Simulation summary

rhombohedral gallium(II) sulfide (space group No. 166) (uniaxial [11-20] strain of +1.2%) was studied in HSE06+D3, where its average electron effective mass equals 0.50 m₀.
rhombohedral Ti2GaAl3 (space group No. 166) was studied in PET-MAD-S 1.6 (machine-learned potential), where its modulus of rigidity (Hill average) equals 91.02 GPa, its Hill Young's modulus EH equals 212.9 GPa, its stiffness matrix element C11 equals 231.9 GPa, its stiffness matrix element C12 equals 44.77 GPa, its stiffness matrix element C13 equals 46.11 GPa and its stiffness matrix element C33 equals 228.4 GPa.
monoclinic ZrTeSe4 (space group No. 12) ((100) in-plane biaxial strain of -1.5%) was studied in DFT-LDA, where its orientationally averaged effective hole mass (harmonic average) equals 0.096 m₀, its total energy per atom referenced to zero strain equals 4.285 meV atom⁻¹ and its average in-plane normal stress (+ tensile, − compressive) equals -1.843 GPa.
Within BLYP, orthorhombic Ta5WRu6 (space group No. 71) is found to have a D(E) averaged from about 0.4 eV below to about 0.4 eV above EF of 0.550 states/eV per atom.
Within r2SCAN meta-GGA, orthorhombic Cu3Ag (space group No. 59) is found to have a formation energy per atom of 0.10 eV/atom.
Within DFT (PBEsol), rhombohedral CsNaTlBi (space group No. 160) (remark: without LO-TO splitting) is found to have a highest Γ-point phonon frequency of 181 cm⁻¹.
Within MACE-MPA-0 (machine-learned potential), orthorhombic MnAlSi (space group No. 62) is found to have a cell volume per atom of 11.9 Å^3/atom.
orthorhombic WCu3 (space group No. 59) (with the lattice vectors of WNi3) was studied in DFT (PBEsol), where its calculated bandgap energy equals 0.00 eV.